Computed values

crystal, symmetry, system, method, remark, result
"indium gallium oxide (amorphous, 1 In per 5 Ga)", -, "O atom (neighbours Ga at 1.94 Å (which has 3 O), Ga at 1.94 Å (5 O), In at 2.12 Å (6 O); 3.54 Å from the defect) at an O vacancy (charge 0; the missing O was bonded to 3 Ga; nearest metals Ga at 1.9 Å, Ga at 2.2 Å, Ga at 2.4 Å, Ga at 2.6 Å and Ga at 3.9 Å)", LAK ΔSCF on r2SCAN geometries, not checked against measurements; a learned potential made the glass, O 1s BE shift vs. mean O BE of the defect-free film -1.06 eV
a-HfO2-coated a-SiO2, -, O atom (bonded to 3 Hf at 1.99 to 2.24 Å; 3.6 Å from the defect's centre; 3.1 Å into the amorphous HfO2 from the interface) at interstitial O (charge +2; 5.4 Å into the amorphous HfO2 from the interface) in a stack, r2SCAN ΔSCF on HSE06 geometries, atoms' shifts narrowly missed their lab check; one small model of the interface; includes a wider rearrangement of the stack, O 1s binding energy shift with respect to the same atom without the defect 0.16 eV
(111) surface of TiN with a full oxygen overlayer where the next nitrogen layer would lie and hydrogen on every third oxygen atom, -, "O atom (in a molecule with no bond to the surface; bonded to H and C; accepting an H bond from O, donating an H bond to O) of intact adsorbed MeOH, coverage 1.08 per nm²", PBEsol ΔSCF on r2SCAN+rVV10 geometries, not checked against measurements; an idealized termination; the hole is probably overscreened in this small cell, "core-level O 1s binding-energy shift (relative to O bonded to H and C in gaseous MeOH, after adding the adsorbate-free surface's work function) -2.09 eV"
amorphous In-Ga-Zn oxide (In:Ga:Zn = 1:2:1), -, "O atom (of a hydroxyl; neighbours In at 2.26 Å (which has 6 O), Zn at 2.34 Å (5 O), Zn at 2.42 Å (5 O), In at 2.64 Å (6 O); H at 0.968 Å; 0.97 Å from the defect) at interstitial H (charge -1; as a hydroxyl; nearest metals In at 2.5 Å, Zn at 2.6 Å, In at 2.7 Å, In at 2.7 Å and Zn at 2.8 Å)", HSE06 ΔSCF on r2SCAN geometries, "a learned potential made the glass; it may ionize in a larger cell; metals trap two of the electrons, and in HSE06 such forms are almost never as stable as charge +1; includes a lasting rearrangement of the glass; without the cell's charged background, about 0.2 eV higher per unit of positive charge", O 1s BE shift vs. mean O BE of the defect-free film -0.01 eV
amorphous oxide with a metal composition of In:Ga:Zn = 5:1:3, -, "O atom (neighbours Ga at 1.81 Å (which has 4 O), In at 2.10 Å (6 O), In at 2.27 Å (5 O); 3.37 Å from the defect) at an O vacancy (charge 0; the missing O was bonded to 4 In; nearest metals In at 1.8 Å, In at 1.9 Å, In at 1.9 Å, In at 3.6 Å and In at 3.7 Å)", LAK ΔSCF on r2SCAN geometries, not checked against measurements; a learned potential made the glass, O 1s BE shift vs. mean O BE of the defect-free film -0.39 eV
amorphous oxide with a metal composition of In:Ga:Zn = 2:3:1, -, "O atom (neighbours Ga at 1.94 Å (which has 3 O), Zn at 1.99 Å (4 O), In at 2.12 Å (5 O), In at 2.38 Å (4 O); 2.15 Å from the defect) at an O vacancy holding one H (charge -1; as H on metal; the missing O was bonded to 2 In and 1 Ga; nearest metals In at 1.6 Å, Ga at 2.4 Å, In at 2.4 Å, Ga at 2.8 Å and Zn at 3.1 Å)", r2SCAN ΔSCF, "not checked against measurements; a learned potential made the glass; metals trap two of the electrons, and in HSE06 such forms are almost never as stable as charge +1; without the cell's charged background, about 0.2 eV higher per unit of positive charge", O 1s BE shift vs. mean O BE of the defect-free film 0.03 eV
ordered Hf0.5Zr0.5O2, "Pc, no. 7", "V(O)-La(Hf), polar orthorhombic phase, Hf and Zr in alternate (001) planes, charge -1, on the O site with 2 Hf at 2.04 to 2.13 Å and 1 Zr at 2.17 Å, atom: O with 2 Zr at 2.10 to 2.24 Å, 1 Hf at 2.15 Å and 1 La at 2.47 Å, 2.5 Å from the defect", PBEsol ΔSCF on r2SCAN geometries, such values missed their lab check, O 1s BE shift referenced to the same crystallographic site in the pristine host -0.50 eV; O 1s core-level binding energy shift relative to the average over O sites in the perfect crystal -0.27 eV
bare Ru(0001), -, "O atom (bonded to H and C, and to Ru of the surface) of intact adsorbed tBuOH, coverage 0.99 per nm²", PBEsol ΔSCF on r2SCAN+rVV10 geometries, not checked against measurements, "core-level O 1s binding-energy shift (relative to O bonded to H and C in gaseous tBuOH, after adding the adsorbate-free surface's work function) -0.45 eV"